formula & system & theory & remark & result \\
\hline
gaseous SiHClI & name: chloroiodosilyl radical & ωB97M-V//ωB97X-D3(BJ) & - & adiabatic ionization energy 7.49 eV \\
gaseous Cr(CO)6 & name: hexacarbonylchromium & ωB97M-V//ωB97X-D3(BJ) & far from the other functionals; the double hybrid and the other functionals disagree; may be wrong, to judge by measurements & adiabatic ionization energy 7.75 eV \\
gaseous AlMe2(NMe2) & name: (dimethylamido)dimethylaluminium & CCSD(T)//ωB97X-D3(BJ) & not checked against measurements & adiabatic ionization energy 7.83 eV \\
gaseous ZnClBr & name: bromochlorozinc & CCSD(T)//ωB97X-D3(BJ) & not checked against measurements & adiabatic ionization energy 10.96 eV; VEA 0.34 eV; EA_adiab 1.09 eV; vertical photodetachment energy of the anion 2.35 eV \\
gaseous RuOCl & name: chlorooxoruthenium & ωB97M-V//ωB97X-D3(BJ) & not checked against measurements; a ground state's spin is unsure & adiabatic ionization energy 9.03 eV; VEA 2.11 eV; EA_adiab 2.51 eV \\
gaseous CH & name: methylidyne & CCSD(T)//ωB97X-D3(BJ) & - & adiabatic ionization energy 10.59 eV; EA_adiab 1.19 eV \\
gaseous P2 & name: diphosphorus & ωB97M-V//ωB97X-D3(BJ) & not checked against measurements & adiabatic ionization energy 10.23 eV; VEA 0.39 eV; EA_adiab 0.53 eV; vertical photodetachment energy of the anion 0.64 eV \\
gaseous MoO2Cl(NEt2) & name: chloro(diethylamido)dioxomolybdenum & PBE0-D3(BJ)//ωB97X-D3(BJ) & not checked against measurements; the ion is at best metastable & adiabatic ionization energy 8.70 eV \\
gaseous FeBr2(CO)2 & name: dibromodicarbonyliron & r2SCAN-D4//ωB97X-D3(BJ) & not checked against measurements; a ground state's spin is unsure & adiabatic ionization energy 8.61 eV \\
gaseous CF3CHFCF3 & name: 1,1,1,2,3,3,3-heptafluoropropane & ωB97M-V//ωB97X-D3(BJ) & - & adiabatic ionization energy 12.25 eV \\
gaseous LaBr & name: lanthanum monobromide & B2GP-PLYP-D3(BJ)//ωB97X-D3(BJ) & not checked against measurements; a ground state's spin is unsure & adiabatic ionization energy 5.69 eV \\
gaseous MoCpCl(CO) & name: carbonylchloro(cyclopentadienyl)molybdenum & ωB97M-V//ωB97X-D3(BJ) & not checked against measurements; a ground state's spin is unsure & adiabatic ionization energy 6.90 eV \\
gaseous ScCl & name: scandium monochloride & ωB97M-V//ωB97X-D3(BJ) & not checked against measurements; a ground state's spin is unsure; spin-contaminated & adiabatic ionization energy 6.47 eV; VEA 0.96 eV; EA_adiab 1.10 eV \\
gaseous Mo(OMe)3 & name: trimethoxomolybdenum & CCSD(T)//ωB97X-D3(BJ) & not checked against measurements; a ground state's spin is unsure & adiabatic ionization energy 6.27 eV \\
gaseous ZrMeCl & name: chloro(methyl)zirconium & ωB97M-V//ωB97X-D3(BJ) & not checked against measurements; a ground state's spin is unsure & adiabatic ionization energy 6.62 eV; VEA 0.94 eV; EA_adiab 1.10 eV \\
gaseous SiOFBr & name: bromofluorooxosilicon & r2SCAN-D4//ωB97X-D3(BJ) & - & adiabatic ionization energy 10.75 eV \\
gaseous MnCl(CO)3 & name: tricarbonylchloromanganese & ωB97M-V//ωB97X-D3(BJ) & not checked against measurements; far from the other functionals & adiabatic ionization energy 6.77 eV \\
gaseous MoMeF4 & name: tetrafluoro(methyl)molybdenum & ωB97M-V//ωB97X-D3(BJ) & not checked against measurements; a ground state's spin is unsure & adiabatic ionization energy 9.40 eV \\
gaseous SiH2(Me-amd) & name: (N,N'-dimethylacetamidinato)dihydridosilicon & ωB97M-V//ωB97X-D3(BJ) & not checked against measurements & adiabatic ionization energy 4.28 eV \\
gaseous HfF3(OH2) & name: aquatrifluorohafnium & ωB97M-V//ωB97X-D3(BJ) & not checked against measurements & adiabatic ionization energy 6.13 eV \\
gaseous MnF4 & name: manganese tetrafluoride & B2GP-PLYP-D3(BJ)//ωB97X-D3(BJ) & not checked against measurements; spin-contaminated & adiabatic ionization energy 12.00 eV; vertical photodetachment energy of the anion 7.05 eV \\
gaseous CH3CHNC(CH3)NHCH(CH3)2 & - & ωB97M-V//ωB97X-D3(BJ) & not checked against measurements & adiabatic ionization energy 5.17 eV \\
gaseous SiCl2(StBu) & name: (tert-butanethiolato)dichlorosilicon & ωB97M-V//ωB97X-D3(BJ) & not checked against measurements & adiabatic ionization energy 6.75 eV \\
gaseous GeBr4 & name: germanium tetrabromide & PBE0-D3(BJ)//ωB97X-D3(BJ) & not checked against measurements & adiabatic ionization energy 10.11 eV; VEA 1.40 eV; EA_adiab 2.33 eV; vertical photodetachment energy of the anion 3.40 eV \\
gaseous V(NH2)3 & name: triamidovanadium & B2GP-PLYP-D3(BJ)//ωB97X-D3(BJ) & not checked against measurements & adiabatic ionization energy 6.70 eV; EA_adiab 0.47 eV; vertical photodetachment energy of the anion 0.95 eV \\
gaseous AlMe2(NSi2H6) & name: (disilylamido)dimethylaluminium & ωB97M-V//ωB97X-D3(BJ) & not checked against measurements & adiabatic ionization energy 8.82 eV; EA_adiab 0.12 eV; vertical photodetachment energy of the anion 1.07 eV \\
gaseous SiFClI2 & name: chlorofluorodiiodosilane & r2SCAN-D4//ωB97X-D3(BJ) & - & adiabatic ionization energy 9.43 eV \\
gaseous In(NEtMe)2 & name: bis(ethylmethylamido)indium & ωB97M-V//ωB97X-D3(BJ) & not checked against measurements; the ion is at best metastable & adiabatic ionization energy 6.01 eV \\
gaseous NiCl(NH2) & name: amidochloronickel & PBE0-D3(BJ)//ωB97X-D3(BJ) & not checked against measurements; a ground state's spin is unsure & adiabatic ionization energy 9.41 eV \\
gaseous BFCl2 & name: dichlorofluoroborane & r2SCAN-D4//ωB97X-D3(BJ) & - & adiabatic ionization energy 11.44 eV \\
gaseous TaF4(NHtBu) & name: (tert-butylamido)tetrafluorotantalum & ωB97M-V//ωB97X-D3(BJ) & not checked against measurements; the ion is at best metastable & adiabatic ionization energy 9.10 eV \\
gaseous GaMe(NH2)2 & name: diamido(methyl)gallium & r2SCAN-D4//ωB97X-D3(BJ) & not checked against measurements & adiabatic ionization energy 8.36 eV \\